CuBSeS (I2<sub>1</sub>2<sub>1</sub>2<sub>1</sub>) by r²SCAN (remark: signs depend on the cell's orientation) -> r<sub>41</sub>^ion 0.34 pm/V, r<sub>52</sub>^ion -0.08 pm/V, r<sub>63</sub>^ion -0.21 pm/V
Zr<sub>2</sub>O(AsO<sub>4</sub>)<sub>2</sub> (C2/m), 300 K by r²SCAN -> median speed of the phonons responsible for heat conduction along the hardest heat-flow direction 2.0 km/s, median lifetime of heat-carrying phonons along the direction of lowest thermal conductivity 10 ps
Sr<sub>2</sub>Sn<sub>3</sub>O<sub>8</sub> (C2/m), electron transport by r2SCAN + spin-orbit coupling -> maximum power factor per unit relaxation time (PF/τ) at room temperature 2.5 ×10¹⁰ W/(m K² s), maximum power factor per unit relaxation time (PF/τ) at 600 K 7.0 ×10¹⁰ W/(m K² s), maximum power factor per unit relaxation time (PF/τ) at 900 K 13 ×10¹⁰ W/(m K² s)
Cs<sub>3</sub>Mg<sub>2</sub>Cl<sub>7</sub> (I4/mmm) by r2SCAN+rVV10 -> constant-volume specific heat capacity at 298 K 0.411 J/(g K)
LaV<sub>3</sub>O<sub>9</sub> (C222<sub>1</sub>) by r²SCAN -> mean phonon frequency ⟨ω⟩ for La atoms 117 cm⁻¹, mean phonon frequency ⟨ω⟩ for V atoms 406 cm⁻¹, mean phonon frequency ⟨ω⟩ for O atoms 415 cm⁻¹
cobalt metastannate (R-3), 600 K by r2SCAN+U -> cubic force at classical thermal amplitudes (% of harmonic) 20, Γ<sub>4ph</sub> as a percentage of Γ<sub>total</sub> for heat-carrying phonons 10, tunnelling contribution as a percentage of thermal conductivity 9
brownmillerite Sr<sub>2</sub>In<sub>2</sub>O<sub>5</sub> by r²SCAN (remark: signs depend on the cell's orientation) -> electronic contribution to the electro-optic coefficient r33 0.05 pm/V, electronic contribution to the electro-optic coefficient r13 0.55 pm/V, electronic contribution to the electro-optic coefficient r51 0.57 pm/V, electronic contribution to the electro-optic coefficient r23 0.15 pm/V, electronic contribution to the electro-optic coefficient r42 0.15 pm/V
MnPt<sub>3</sub>Se<sub>8</sub> (R-3m), 300 K by r2SCAN+rVV10 -> lattice component of thermal conductivity (κ<sub>l</sub>) 24 W/(m·K), k<sub>L</sub> (no isotope scattering) 25 W/(m·K), κ<sub>lat</sub> (grain size 100 nm) 9.8 W/(m·K), lattice thermal diffusivity α<sub>L</sub> 14 mm²/s, constant-volume volumetric heat capacity ρc_v 1.74 MJ/(m³ K), C<sub>v</sub>-weighted anharmonic phonon linewidth as % of frequency 0.34